{"compound": "alpha-germanium telluride", "space_group": "R3m", "system": "-1% (0001) biaxial strain", "method": "PBE", "strain energy per atom [meV/atom]": 1.573, "mean biaxial stress (tension positive) [GPa]": -0.903}
{"compound": "face-centered cubic platinum", "system": "+2.4% (001) biaxial strain", "method": "EAM (force field)", "strain energy per atom [meV/atom]": 11.13, "mean biaxial stress (tension positive) [GPa]": 4.566}
{"compound": "zinc-blende indium phosphide", "space_group": "F4̄3m", "system": "-1.2% strain applied along the [111] axis", "method": "GFN1-xTB (tight binding)", "strain energy per atom [meV/atom]": 0.990, "σ (uniaxial, tension positive) [GPa]": -1.016}
{"compound": "zinc-blende ZnS", "space_group": "F4̄3m", "system": "+1.5% (001) biaxial strain", "method": "Stillinger-Weber (force field)", "strain energy per atom [meV/atom]": 2.255, "mean biaxial stress (tension positive) [GPa]": 1.217}
{"compound": "α-Ta2C", "space_group": "P-3m1", "system": "-2.4% biaxial strain in the (0001) plane", "method": "PET-MAD-S 1.6 (machine-learned potential)", "strain energy per atom [meV/atom]": 22.86, "mean biaxial stress (tension positive) [GPa]": -11.22}
{"compound": "Pt₂Al₃", "space_group": "P3̄m1", "system": "-3% (0001) biaxial strain", "method": "MEAM (force field)", "strain energy per atom [meV/atom]": 31.57, "mean biaxial stress (tension positive) [GPa]": -10.68}
{"compound": "MgZnO₂", "space_group": "P4̄m2", "system": "+1.6% (100) biaxial strain", "method": "PET-OMat-S+D3(BJ) (machine-learned potential)", "strain energy per atom [meV/atom]": 4.139, "mean biaxial stress (tension positive) [GPa]": 3.454}
{"compound": "cubic lithium iodide", "system": "-2% strain applied along the [001] axis", "method": "PBEsol", "strain energy per atom [meV/atom]": 1.399, "σ (uniaxial, tension positive) [GPa]": -0.851}
{"compound": "gamma-titanium aluminide", "space_group": "P4/mmm", "system": "+3% (001) biaxial strain", "method": "PBEsol", "remark": "doubtful", "strain energy per atom [meV/atom]": 12.81}
{"compound": "cubic boron arsenide", "space_group": "F4̄3m", "system": "+0.75% (001) biaxial strain", "method": "GFN1-xTB (tight binding)", "strain energy per atom [meV/atom]": 1.481, "mean biaxial stress (tension positive) [GPa]": 2.364}
{"compound": "cubic diamond (carbon)", "system": "(001) plane strained biaxially by +2%, remaining dimensions unchanged", "method": "PBE", "strain energy per atom [meV/atom]": 15.99, "mean biaxial stress (tension positive) [GPa]": 21.71}
{"compound": "LiF (lithium fluoride)", "space_group": "Fm3̄m", "system": "(111) plane strained biaxially by +1%, remaining dimensions unchanged", "method": "SCAN", "strain energy per atom [meV/atom]": 0.397, "mean biaxial stress (tension positive) [GPa]": 1.988}